Calculated properties

Q: What does r2SCAN give for fcc Cu with Mo at its Σ27 (115)[1-10] symmetric tilt grain boundary (substitutional solute on the Cu site, 3.01 atoms nm⁻²) (remark: may depend on the cell's size)?
A: The shortest Mo-Mo distance is 2.53 Å, the shortest Mo-Cu distance is 2.65 Å, the Bader charge of the Mo solute is 0.45 e and the expansion normal to the boundary, relative to the clean one is 0.09 Å.